Computed values

Formula  Space group  System  Functional  Remark  Result  measured
TbTlSe2 (terbium thallium selenide)  R-3m  (11-20) surface plane, 6.2 Å thick film  DFT-PBEsol  -  surface energy 0.7 J/m²  -
Ge4SeTe3  Cm  -  TASK  -  calculated widest gap near the Fermi level 0.694 eV; calculated gap between filled and empty levels 0.694 eV  -
gallium selenide  Fm-3m  -  HISS  -  calculated band gap 0.0 eV  GaSe (phase not stated): band gap = 2.0 eV
YGaAl2  P4/mmm  -  AM05  -  density of states within about 0.4 eV of the Fermi level 0.351 states/eV per atom  -
Mg2AgInS4  I-42m  Sb substituting for Mg, 1 in 10  r²SCANh  -  calculated widest gap near the Fermi level 2.264 eV; largest spin moment on one atom 0.030 μB  -
MnPd4CuNi3  Fmm2  -  DFT-r2SCAN  -  net moment 0.8 μB per atom  -
orthorhombic calcium metagermanate perovskite  -  Pb_Ge, substituted fraction x = 1/8  r²SCAN-L  doubtful: it includes the strain energy of another functional's geometry  substitution energy 3.2 eV  -
CrPd2O6 (chromium palladium oxide)  -  Cr_Pd⁰ in a sheet, 27-atom supercell, elemental reference states  DFT-PBEsol  -  defect formation energy -3.9 eV  -